Calculated properties

harmonic transition-state theory on RPBE//rev-vdW-DF2 gives IrF6* → IrF5* + F* on Ir(111) precovered with 7.8 O/nm² (periodic surface cell of 1.03 square nanometres) (remark: may be too fast, as any rise to the separated fragments isn't counted) a log10 k_fwd (s⁻¹) at 200 °C of -3.2, a log10 k_fwd (s⁻¹) at 300 °C of -0.5, a log10 k_fwd (s⁻¹) at 400 °C of 1.4 and a decadic logarithm of the reactive sticking coefficient at 300 °C in the absence of blocking by the layer of -14.8. harmonic transition-state theory on rev-vdW-DF2 gives the reaction NiCl2* + SiCl3* → NiCl* + SiCl4* on Ni/Si-terminated NiSi(010) (axes b < a < c) (remark: this method missed its lab check on barriers) a 200 °C forward rate constant per site at unit coverages, log10(k/s⁻¹) of 5.1, a 300 °C forward rate constant per site at unit coverages, log10(k/s⁻¹) of 6.6, a 400 °C forward rate constant per site at unit coverages, log10(k/s⁻¹) of 7.7 and a log10(k_rev/s⁻¹) at 300 °C, per site at unit coverages of 13.1. harmonic transition-state theory on rev-vdW-DF2 gives the reaction Rh(EtCp)(cod)* → Rh(EtCp)* + cod* on Rh(111) precovered with 1.3 (EtCp) per nm² (1.57 nm² cell, cod: 1,5-cyclooctadiene) (remark: this method missed its lab check on clean surfaces' barriers; DFT didn't follow the whole path; may be too fast, as any rise to the separated fragments isn't counted) a log10 k_fwd (s⁻¹) at 200 °C of -1.5, a log10 k_fwd (s⁻¹) at 300 °C of 1.1 and a log10 k_fwd (s⁻¹) at 400 °C of 3.0. harmonic transition-state theory on RPBE//rev-vdW-DF2 gives the surface reaction Ru(C6H6)* + O* → Ru* + cyclo[CH(O)CHCHCHCHCH]* at the Ru(10-11) facet (remark: an adsorbate's ring lies on the surface, and has nearly left its metal; the saddle is only one stage's, and another may be higher; DFT didn't follow the whole path) a 200 °C forward rate constant per site at unit coverages, log10(k/s⁻¹) of -9.3, a 300 °C forward rate constant per site at unit coverages, log10(k/s⁻¹) of -5.3 and a 400 °C forward rate constant per site at unit coverages, log10(k/s⁻¹) of -2.5. harmonic transition-state theory on RPBE//rev-vdW-DF2 predicts that the reaction MoCp(CO)(NO)* → MoCp(CO)* + NO* on Mo(321) has a log10 k_fwd (s⁻¹) at 200 °C of 9.4, a log10 k_fwd (s⁻¹) at 300 °C of 10.1, a log10 k_fwd (s⁻¹) at 400 °C of 10.5 and a log10(k_rev/s⁻¹) at 300 °C, per site at unit coverages of 4.6. harmonic transition-state theory on optB88-vdW//rev-vdW-DF2 predicts that the reaction CCHCC* → CHCC* + C* on Al/Cu-terminated θ-CuAl2(101) (remark: the same calculation in rev-vdW-DF2 missed its lab check on barriers; the surface itself rearranges) has a log10 k_fwd (s⁻¹) at 200 °C of 3.7, a log10 k_fwd (s⁻¹) at 300 °C of 5.4, a log10 k_fwd (s⁻¹) at 400 °C of 6.6 and a log10(k_rev/s⁻¹) at 300 °C, per site at unit coverages of 3.5. harmonic transition-state theory on r2SCAN+rVV10//rev-vdW-DF2 gives the reaction AlH(CH3)2* → Al(CH3)2* + H* on Al-terminated γ-TiAl(110) precovered with 7.3 I per nm² (1.37 nm² cell) (remark: the same calculation in rev-vdW-DF2 missed its lab check on clean surfaces' barriers; the surface itself rearranges; the layer rearranges into a lower form than its reference; an adsorbed state may be short-lived; the layer has a lower arrangement that the search missed; counts from the reactant's rearranged layer; the search may have missed a lower arrangement of the layer; may include a further rebuilding of the surface; the barrier may be too low, as DFT didn't follow the whole path; the slab's lower magnetic state isn't used) a log10 k_fwd (s⁻¹) at 200 °C of 9.1, a log10 k_fwd (s⁻¹) at 300 °C of 9.7, a log10 k_fwd (s⁻¹) at 400 °C of 10.1 and a log10(k_rev/s⁻¹) at 300 °C, per site at unit coverages of 0.3. harmonic transition-state theory on optB88-vdW//rev-vdW-DF2 gives the reaction Hf(NH3)Cp2Cl2* → HfCp2Cl2* + NH3* on Hf/N-terminated HfN(100) (remark: the same calculation in rev-vdW-DF2 missed its lab check on barriers; only an estimate, as no saddle converged) a log10 k_fwd (s⁻¹) at 200 °C of 11.9, a log10 k_fwd (s⁻¹) at 300 °C of 12.3, a log10 k_fwd (s⁻¹) at 400 °C of 12.6 and a log10(k_rev/s⁻¹) at 300 °C, per site at unit coverages of 3.8. harmonic transition-state theory on r2SCAN+rVV10//rev-vdW-DF2 gives H loss from SiH3Cl* to give SiH2Cl* and H* on the Si-terminated (10-12) facet of NbSi2 already carrying 6.5 Br adatoms per nm² (periodic surface cell of 1.53 square nanometres) (remark: the same calculation in rev-vdW-DF2 missed its lab check on clean surfaces' barriers; the surface itself rearranges; the layer rearranges into a higher form than its reference, and a lower one may exist; getting through the layer probably has a higher barrier) a log10 k_fwd (s⁻¹) at 200 °C of 2.5, a log10 k_fwd (s⁻¹) at 300 °C of 4.0, a log10 k_fwd (s⁻¹) at 400 °C of 5.0, a log10(k_rev/s⁻¹) at 300 °C, per site at unit coverages of 5.7 and a decadic logarithm of the reactive sticking coefficient at 300 °C in the absence of blocking by the layer of -9.0. harmonic transition-state theory on r2SCAN+rVV10//rev-vdW-DF2 predicts that the reaction AlH2(CH2CHCH2)* → AlH(CH2CHCH2)* + H* on Al-terminated Ni2Al3(10-11) (remark: the same calculation in rev-vdW-DF2 missed its lab check on barriers; the barrier may be too low, as DFT didn't follow the whole path) has a log10 k_fwd (s⁻¹) at 200 °C of 6.7, a log10 k_fwd (s⁻¹) at 300 °C of 7.9, a log10 k_fwd (s⁻¹) at 400 °C of 8.8, a log10(k_rev/s⁻¹) at 300 °C, per site at unit coverages of 5.4 and a log10 of the reaction probability per gas-surface collision at 300 °C of 0.0. harmonic transition-state theory on r2SCAN+rVV10//rev-vdW-DF2 gives Cl loss from SiH2Cl2* to give SiH2Cl* and Cl* on the Si-terminated (110) facet of Mo3Si already carrying 5.9 I adatoms per nm² (periodic surface cell of 1.35 square nanometres) (remark: the same calculation in rev-vdW-DF2 missed its lab check on clean surfaces' barriers; an adsorbed state may be short-lived; the saddle has no imaginary mode on a rigid slab; the layer rearranges into a higher form than its reference, and a lower one may exist; DFT didn't follow the whole path) a log10 k_fwd (s⁻¹) at 200 °C of -10.1, a log10 k_fwd (s⁻¹) at 300 °C of -6.5 and a log10 k_fwd (s⁻¹) at 400 °C of -3.9. harmonic transition-state theory on optB88-vdW//rev-vdW-DF2 predicts that *SiF2CH3 → *SiFCH3 + *F on the Si/Ti-terminated Ti5Si3(0001) facet (remark: the same calculation in rev-vdW-DF2 missed its lab check on barriers; the program warned about an electronic state) has a log10 k_fwd (s⁻¹) at 200 °C of 0.4, a log10 k_fwd (s⁻¹) at 300 °C of 2.6, a log10 k_fwd (s⁻¹) at 400 °C of 4.1 and a log10(k_rev/s⁻¹) at 300 °C, per site at unit coverages of -3.4. harmonic transition-state theory on r2SCAN+rVV10//rev-vdW-DF2 gives the reaction CH3CH2I* → C2H5* + I* on Cu(111) (remark: the same calculation in rev-vdW-DF2 missed its lab check on barriers; a structure isn't fully relaxed) a log10 k_fwd (s⁻¹) at 200 °C of 13.0, a log10 k_fwd (s⁻¹) at 300 °C of 13.1, a log10 k_fwd (s⁻¹) at 400 °C of 13.1, a log10(k_rev/s⁻¹) at 300 °C, per site at unit coverages of 4.1 and a log10 of the reaction probability per gas-surface collision at 300 °C of 0.0. harmonic transition-state theory on RPBE//rev-vdW-DF2 gives SiI2CH3* → CH3* + SiI2* on the Si/Ti-terminated C54-TiSi2(131) surface, indexed with a < b < c (remark: only an estimate, as no saddle converged) a log10 k_fwd (s⁻¹) at 200 °C of -0.8, a log10 k_fwd (s⁻¹) at 300 °C of 1.7, a log10 k_fwd (s⁻¹) at 400 °C of 3.4 and a log10(k_rev/s⁻¹) at 300 °C, per site at unit coverages of 7.7. harmonic transition-state theory on rev-vdW-DF2 predicts that the reaction Co(tmeda)Cl2* → Co(tmeda)Cl* + Cl* on Co/Si-terminated CoSi(100) precovered with 14.1 Si per nm² (1.56 nm² cell, tmeda: tetramethylethylenediamine) (remark: this method missed its lab check on clean surfaces' barriers; the surface itself rearranges; an adsorbed state may be short-lived; may be too fast, as any rise to the separated fragments isn't counted) has a log10 k_fwd (s⁻¹) at 200 °C of 11.5, a log10 k_fwd (s⁻¹) at 300 °C of 11.8 and a log10 k_fwd (s⁻¹) at 400 °C of 12.0. harmonic transition-state theory on rev-vdW-DF2 gives the splitting of surface-bound SiClF into surface-bound SiF and one chlorine adatom on the molybdenum/silicon-terminated (110) face of tetragonal MoSi2 (remark: this method missed its lab check on barriers) a log10 k_fwd (s⁻¹) at 200 °C of 11.3, a log10 k_fwd (s⁻¹) at 300 °C of 11.6, a log10 k_fwd (s⁻¹) at 400 °C of 11.8 and a log10(k_rev/s⁻¹) at 300 °C, per site at unit coverages of 9.3.